Computed values

| Compound | Case | Theory | Remark | Harmonic frequency ω [1/cm] |
|---|---|---|---|---|
| α-cristobalite SiO<sub>2</sub>(101) with a single-silanol density of 4.9 nm⁻² | band of the O-H stretch of weakly hydrogen-bonded OH bonded to Si (the lower in wavenumber of 2 such; one mode per cell) at the reacting site after the step O-Ru(C5H5)* + HCOOH → O-Ru(O2CH)* + CpH (earlier: RuCp2 binds at O-H and loses Cp as CpH), supercell cross-section 1.6 nm² | rev-vdW-DF2 | such values missed their lab check in r2SCAN+rVV10; the product may have lower forms | 3540 |